r²SCAN run on Rh2O3(II)-type aluminum(III) oxide (100) surface, O termination above Al finished: outward relaxation of surface O atoms relative to the slab center = -0.08 Å
r²SCAN run on Pt3V2S8 (110) surface in No. 55, Pt termination above S, S and V finished: outward relaxation of surface Pt atoms relative to the slab center = -0.11 Å
r²SCAN run on Sc3CuS in Cmcm, (001) surface, ending in half a plane of ScCu over Sc finished: outward relaxation of surface Sc atoms relative to the slab center = -0.09 Å, outward relaxation of surface Cu atoms relative to the slab center = -0.44 Å
r²SCAN run on red copper oxide (Cu2O) in No. 74, (110) surface plane, half a plane of Cu termination above O finished: outward relaxation of surface Cu atoms relative to the slab center = -1.06 Å
r²SCAN run on MgRu2Ga2 (100) surface in No. 127, half a plane of Mg termination above Ga finished: outward relaxation of surface Mg atoms relative to the slab center = -0.25 Å
r²SCAN run on ZrIr (001) surface in No. 63, ZrIr termination above ZrIr finished: outward relaxation of surface Ir atoms relative to the slab center = -0.14 Å
r²SCAN run on TaNb2Ir (001) surface in No. 131, half a plane of Ta termination above Nb2Ir finished: outward relaxation of surface Ta atoms relative to the slab center = -0.17 Å
r2SCAN+rVV10 run on C12H12Dy2N2O16 (10-1) surface in No. 2, H (out of HO) termination above H (out of DyH), half a plane of O, H, O, half a plane of O, Dy (out of DyH), 2 C, O (out of HO) and H finished: outward relaxation of surface H atoms relative to the slab center = -0.13 Å
r²SCAN run on Fe3Co in Immm, (101) surface, ending in half a plane of Fe over Fe and Co finished: outward relaxation of surface Fe atoms relative to the slab center = -0.13 Å
r2SCAN+rVV10 run on C18H28Cl4N4O10S2Zn (1-10) surface in No. 2, H (out of CHS) termination above H (out of CH), H, C (out of CH), CH (out of COH), half a plane of H, N, H (out of CH), Cl, C (out of CH), half a plane of H, O (out of COH), H, Cl, O, H (out of CH), H, CH2, C (out of CH), CH, H, CS (out of CHS) and C2O2 finished: outward relaxation of surface H atoms relative to the slab center = -0.08 Å
r²SCAN run on B3 aluminum monophosphide (100) surface, half a plane of Al termination above P finished: outward relaxation of surface Al atoms relative to the slab center = -1.24 Å
r²SCAN run on YbZn2As2 (0001) surface in No. 164, Zn termination above As finished: outward relaxation of surface Zn atoms relative to the slab center = -0.28 Å
r²SCAN run on RuSeS (110) surface in No. 198, S termination above Ru2SeS finished: outward relaxation of surface S atoms relative to the slab center = -0.19 Å
r²SCAN run on Gd4GeO8 (010) surface in No. 62, half a plane of O termination above half a plane of Gd, half a plane of Gd, half a plane of O and O finished: outward relaxation of surface O atoms relative to the slab center = 0.04 Å
r²SCAN run on InCrO4F (20-1) surface in No. 12, O termination above F finished: outward relaxation of surface O atoms relative to the slab center = -0.15 Å
r²SCAN run on CaSc2S3 in P-3m1, (0001) surface, ending in half a plane of Ca over S finished: outward relaxation of surface Ca atoms relative to the slab center = -0.17 Å